Computed values

Formula	Symmetry	Case	Functional	Result
cubic ScRhCoIn	F-43m	neutral vacant cobalt site (VCo), 32-atom simulation cell	DFT-r2SCAN	density of states within about 0.4 eV of the Fermi level 0.449 states/eV per atom
orthorhombic V<sub>4</sub>C<sub>3</sub>	Cmmm	neutral interstitial hydrogen (H<sub>i</sub>), 28-atom simulation cell	DFT (LDA)	density of states within about 0.4 eV of the Fermi level 0.575 states/eV per atom
orthorhombic In<sub>5</sub>Al	Fmmm	-	HISS	density of states within about 0.4 eV of the Fermi level 0.399 states/eV per atom
triclinic V<sub>2</sub>CrS<sub>6</sub>	P-1	-	rVV10	density of states within about 0.4 eV of the Fermi level 0.550 states/eV per atom; spin polarisation near the Fermi level -17.37 %; largest spin moment on one atom 1.996 μB